| formula | space group | system | method | remark | result |
|---|---|---|---|---|---|
| the gas-phase insertion SiHCl3 + SiF2 → SiHCl2SiClF2 | - | - | r2SCAN-D4//ωB97X-D3(BJ) | - | reaction enthalpy at 298 K -145.9 kJ/mol |
| fluorinated (-111) facet of m-ZrO2 carrying 18.0 F per square nanometre | - | reaction Zr(acac)* + F* + Sn(acac)2(g) → Zr(acac)2* + SnF(acac)(g) at a top Zr atom (originally bonded to already come out onto the surface, 6.4 Å from its site, and has 6 F), in a rebuilt form of the surface, 1.33 nm² cell | RPBE//r2SCAN+rVV10 | not checked against measurements; crowded by its periodic images; includes a rearrangement of the surface; the surface has many rebuilt forms, and lower ones may exist; the surface is metastable, as it has a lower form | reaction energy of the ligand's uptake -0.41 eV |
| a-InGaZnO4 at a low density of 5.24 g/cm³ | - | O atom (neighbours Ga at 1.83 Å (which has 4 O), In at 2.05 Å (5 O), In at 2.18 Å (6 O)), defect-free, quenched sample 4, 1 eV broadening, energy scale calibrated to ZnO's measured peak | LAK with a full core hole on r2SCAN geometries | such values missed their lab check; a learned potential made the glass | onset of the O K-edge absorption (where the cross-section reaches 0.25 Mb) 531.96 eV; centroid of the O K-edge absorption (over 528 to 548 eV) 538.10 eV; peak energy of the O K-edge absorption (1st of 3 peaks) 535.0 eV; peak energy of the O K-edge absorption (2nd of 3 peaks) 538.5 eV; peak energy of the O K-edge absorption (3rd of 3 peaks) 544.6 eV |
| amorphous SiO2 with 4.1 OH per nm² | - | reaction [C6H4N3]* + RuO4 → [C6H4N3]O2RuO2* at a full inhibitor layer of benzotriazole (bound by benzotriazole + OH* → C6H4N3* + H2O; 2.1 per nm²), less one molecule per cell,, 1.45 nm² cell, gas at 10 Pa | transition-state theory on optB88-vdW//r2SCAN+rVV10 | not checked against measurements; a higher saddle may lie on the way; an unconfirmed saddle; one patch of a glass that a learned potential made; the reference layer relaxed to a lower form; the slab has a lower form; with estimated vibrations | Arrhenius activation energy of the reaction from the adsorbed state (250 °C) 0.76 eV; log10 of the rate constant of the reaction from the adsorbed state in s⁻¹ (250 °C) 4.6; log10 of the reverse rate constant in s⁻¹ (250 °C) 4.2; log10 of the forward rate per site in s⁻¹, ignoring the reverse reaction (250 °C) -2.1 |
| Ga2Se3 (monolayer, structure type α-In2Se3) | - | in a form with sixfold metals and the middle anion moved towards a lower metal, on its own relaxed lattice | DFT (r2SCAN) | not checked against measurements | energy relative to the polar form 0.54 meV per 5-atom cell |
| isolated system of one neutral carbon atom and one neutral gallium atom | - | lowest electronic state found, spin-unrestricted | scalar-relativistic r2SCAN | - | net number of unpaired spins (0.4 Å apart) 1; net number of unpaired spins (0.45 Å apart) 1; net number of unpaired spins (0.5 Å apart) 1; net number of unpaired spins (0.6 Å apart) 1; net number of unpaired spins (0.7 Å apart) 1; net number of unpaired spins (0.8 Å apart) 1 |
| cyclo-CH2CHCHCHCHCH adsorbed on Ru(10-11) | - | - | rev-vdW-DF2 | this method missed its lab check | formation energy (against CH4(g) and H2(g)) 3.82 eV |
| clean (110) facet of Mo | - | C6H6 adsorbed, 1.12 nm² cell | transition-state theory on r2SCAN+rVV10 | - | Arrhenius activation energy of molecular desorption (250 °C) 2.82 eV; log10 of the prefactor of molecular desorption in s⁻¹ (250 °C) 17.2; log10 of the rate constant of molecular desorption in s⁻¹ (150 °C) -16.5; log10 of the rate constant of molecular desorption in s⁻¹ (250 °C) -10.0; log10 of the rate constant of molecular desorption in s⁻¹ (350 °C) -5.7; log10 of the rate constant of molecular desorption in s⁻¹ (450 °C) -2.6 |
| isolated system of one neutral boron atom and one neutral krypton atom | - | lowest electronic state found, spin-unrestricted | scalar-relativistic r2SCAN | - | expectation value of S² (2.6 Å apart) 0.76; expectation value of S² (2.8 Å apart) 0.76; expectation value of S² (3 Å apart) 0.76 |
| isolated system of one neutral aluminum atom and one neutral lead atom | - | lowest electronic state found, relative to the separate atoms | scalar-relativistic ωB97M-V | not checked against measurements; lacks spin-orbit coupling, which matters here | interaction energy (1 Å apart) 135.1 eV; interaction energy (1.1 Å apart) 87.09 eV; interaction energy (1.2 Å apart) 57.23 eV; interaction energy (1.3 Å apart) 38.15 eV; interaction energy (1.4 Å apart) 25.59 eV; interaction energy (1.5 Å apart) 17.12 eV |
| ScF3(100) at its fivefold site | - | reaction Sc(NMe2)* + F* + Ga(NMe2)3(g) → Sc(NMe2)2* + GaF(NMe2)2(g) at a top Sc atom (originally bonded to 5 F), 1.62 nm² cell | RPBE//r2SCAN+rVV10 | not checked against measurements; a state may be metastable | reaction energy of the ligand's uptake 1.47 eV |
| the aqueous cleavage of the Si-N bond of Si(NH2)3-N(CH3)2 (a cluster model of SiCN) by H3PO4 | - | 3 further explicit waters, etchant at 1 mol/L, an alternative to the lowest path found, associative path | ωB97M-V/C-PCM//B3LYP-D4 | this method missed its lab check; ωB97M-V's Si-N barriers are far below those from measured etch rates | Gibbs energy barrier at 25 °C (largest rise from the reactants or any minimum reached first) 63.5 kJ/mol |
| the (21-34) twin boundary in hcp Os | - | - | DFT (r2SCAN) | not checked against measurements | work of separation to the crystal's plain, relaxed faces 5.66 J/m²; work of cleaving the perfect crystal on the boundary's planes 8.23 J/m² |
| intermediate complex in the ligand exchange TiCl4 + AlH3 → TiHCl3 + AlH2Cl in the gas phase | - | singlet, with both the old and the new bonds | ωB97X-D3(BJ) | - | Al-Cl distance (bond that the reaction forms) 2.27 Å; Al-Cl Mayer bond order (bond that the reaction forms) 0.62 |
| unsupported (100) nanosheet comprising 8 cationic layers of orthorhombic Pca21-HfO2 | - | polar axis c, bare | one-shot HSE06 on r2SCAN+rVV10 orbitals and geometries | not checked against measurements; the k-mesh can miss a band edge | ionisation energy (mean of both faces) 8.44 eV; electron affinity (mean of both faces) 2.91 eV; calculated band gap (counting any surface states) 5.53 eV |
| SiMe3(NMe2) adsorbed on bare Cu2O(111) | - | coverage 0.81 per nm², intact | RPBE-D3//r2SCAN+rVV10 | not checked against measurements; the surface is metastable, as it has a lower form | adsorption energy (negative if bound) -1.94 eV |
| amorphous oxide with a metal composition of In:Ga:Zn = 1:2:1 | - | O atom (bonded to 1 In and 2 Ga; to 1 In and 3 Ga without the defect; 2.98 Å from the defect) at an O vacancy holding one H (charge -1; as H on metal; the missing O was bonded to 1 In and 2 Ga; nearest metals In at 1.6 Å, Ga at 1.7 Å, Ga at 2.0 Å, Zn at 3.4 Å and In at 3.8 Å) | HSE06 on r2SCAN geometries | such values missed their lab check; a learned potential made the glass; metals trap two of the electrons, and in HSE06 such forms are almost never as stable as charge +1 | quadrupole coupling C_Q of ¹⁷O 4.95 MHz |
| glassy In2O3 | - | O atom (bonded to 4 In; 3.09 Å from the defect) at an O vacancy (charge +2; the missing O was bonded to 4 In; nearest metals In at 2.2 Å, In at 2.4 Å, In at 2.4 Å, In at 2.7 Å and In at 4.0 Å) | DFT (r2SCAN) | such values missed their lab check; a learned potential made the glass | quadrupole coupling C_Q of ¹⁷O -1.67 MHz; field-gradient asymmetry η 0.86 |
| α-Al2O3 (surface orientation (0001), no adsorbates) | - | ordered monolayer of the carboxylic acid C19H38O2 (R-COOH → RCOO* + H*, R = octadecyl, H* on a surface anion), 5.11 molecules per nm², 1 per cell | optB88-vdW on rev-vdW-DF2 geometries | this kind of calculation missed its lab check; such changes were mostly too negative | change in work function on coating (the step in the vacuum level, with no band bending) -0.44 eV |
| amorphous SiO_x network with stoichiometry x = 1.5 (represented by Si44O66) | - | reaction Si-Si + HF → Si-F + H-Si of one molecule with one Si-Si bond, at one 2.33 Å bond picked as typical, with the attacked Si bonded to 1 O and 3 Si, and the leaving Si to 3 O and 1 Si at angles of 105°, 110° and 115° to the bond | rev-vdW-DF2 on r2SCAN+rVV10 geometries | barely checked against measurements; the glass is a bond-switching model; other bonds change too; probably about 0.2 eV too low, to judge by coupled cluster on molecules | transition-state energy (relative to the free gas and the empty glass) 1.19 eV; activation barrier (from the molecule's lowest state beside the bond) 1.12 eV |
| pristine (001) facet of C54-type TiSi2 | - | surface Si atom (bonded to 2 Si and 4 Ti, and to Co of the adsorbate; level with the adsorbate-free surface's top heavy atom; one of 2 alike) beside intact adsorbed CoCp2, coverage 0.64 per nm² | r2SCAN+rVV10 | the thin slab distorts; the surface is metastable, as it has a lower form; partly dissociated, with a bond stretched by over 18% | shortest bond length Si-Si 2.50 Å; longest bond length Si-Si 2.52 Å; shortest bond length Si-Ti 2.59 Å; longest bond length Si-Ti 2.86 Å; bond length Si-Co (to the adsorbate) 2.18 Å |
| bare AlN(10-10) surface | - | O atom (bonded to Mo) of intact adsorbed MoO2Cl2, coverage 1.08 per nm² | HSE06 ΔSCF on r2SCAN+rVV10 geometries | its lab check passed, but had no case like this; partly dissociated, with a bond stretched by over 18%; at best metastable, as a reacted form is lower; less sure, as electrons probably drifted into a level that the hole pulls down | core-level O 1s binding energy (from the vacuum level of the adsorbate-free surface, calibrated to one measured line) 536.35 eV |
| cristobalite-like GeSe2 | I-42d | carbon replacing germanium | hybrid DFT (HSE06) | - | distance from the C atom to its nearest neighbour, Se (charge 0) 1.97 Å; displacement of the C atom from the lattice site (charge 0) 0.03 Å; distance from the C atom to its nearest neighbour, Se (charge -2) 1.98 Å; displacement of the C atom from the lattice site (charge -2) 0.04 Å |
| gas-phase dissociative ionization e⁻ + AlMe2(SiMe3) → AlMe(SiMe3)⁺ + CH3 + 2 e⁻ | - | - | r2SCAN-D4//ωB97X-D3(BJ) | not checked against measurements | thermochemical threshold energy at 0 K 8.91 eV |